First-principles data

hydroxylated monoclinic HfO2(-111), with 2.3 terminal OH and 2.3 bridging OH per nm², surface Hf atom (bonded to 6 O, and to O of the adsorbate; 1.6 Å below the adsorbate-free surface's top heavy atom; one of 2 alike) beside the adsorbed product of the step O-Ti(OiPr)3* + H2O → O-Ti(OH)(OiPr)2* + iPrOH (earlier: Ti(OiPr)4 binds at O-H and loses OiPr as iPrOH), coverage 0.76 per nm² | r2SCAN+rVV10 (remark: the product may have lower forms) | shortest bond length Hf-O 2.02 Å | longest bond length Hf-O 2.23 Å | bond length Hf-O (to the adsorbate) 2.15 Å